Simulation summary

- S3Se2Sn4Sr [Imm2, #44]: PET-OMAD-S (machine-learned potential) (remark: doubtful: the cell and its end members may not have kept one structure) formation energy referenced to the Immm phases of SrSn4Se5 and SrSn4S5 4.179 meV atom⁻¹